Computed values

formula; theory; remark; result
Ir(100) [Fm-3m] deposited on Au(100) [Fm-3m]; r²SCAN+rVV10; -; "ideal work of separation 3.46 J/m²; minimum atom–atom distance between film and substrate 2.61 Å; work function of Ir minus that of Au 0.507 eV"
SrS₂(100) [I4/mcm] deposited on BiVO₄(110) [C2/c]; r²SCAN+rVV10; -; "ideal work of separation 0.981 J/m²; minimum atom–atom distance between film and substrate 2.46 Å; interface dipole Δ 0.527 eV"
Ta(110) [Im-3m] deposited on ZnSiN₂(010) [Pna2₁], fit 2; r²SCAN+rVV10; this method failed a lab check: work of separation; ideal work of separation 3.29 J/m²
CaZrO₃(100) [Pnma] deposited on MgSiAs₂(110) [I-42d], fit 2; r²SCAN+rVV10; -; "ideal work of separation 1.73 J/m²; minimum atom–atom distance between film and substrate 1.66 Å; interface dipole Δ -1.38 eV"
LaSF(001) [P4/nmm] deposited on BaSnO₃(100) [Pm-3m]; r²SCAN+rVV10; -; "ideal work of separation 1.30 J/m²; minimum atom–atom distance between film and substrate 2.46 Å; interface dipole Δ 0.812 eV"
K₂SO₄(001) [Pnma] deposited on CdSe(10-10) [P6₃mc]; r²SCAN+rVV10; -; "ideal work of separation 0.486 J/m²; minimum atom–atom distance between film and substrate 2.36 Å; interface dipole Δ -1.99 eV"
LaRh(010) [Cmcm] deposited on Y₂SiO₅(10-1) [C2/c]; r²SCAN+rVV10; this method failed a lab check: work of separation; ideal work of separation 1.18 J/m²
LaPt₂(110) [Fd-3m] deposited on Au(110) [Fm-3m], fit 4; r²SCAN+rVV10; -; "ideal work of separation 2.84 J/m²; minimum atom–atom distance between film and substrate 2.68 Å; work function of LaPt₂ minus that of Au -2.26 eV"